Simulation summary

Crystal & Case & Method & Remark & E$_{ads}$ of the unreacted molecule (negative = bound) [eV] & Reaction energy with the separated reactants as the zero of energy, to the product [eV] \\
\hline
otherwise H-covered Si(001)-(2×1) with SB steps (rebonded) & reaction SiH2Cl2(g) → SiH2Cl* + Cl* (dissociative adsorption; SiH2Cl goes to the Ge atom and Cl to the Si atom) at two neighbouring rebonded atoms at a step's foot (bare Si and bare Ge), periodic surface cell, 4.73 nm² & HSE06-D3(BJ)//r2SCAN+rVV10 & not checked against measurements & -0.62 & -2.56 \\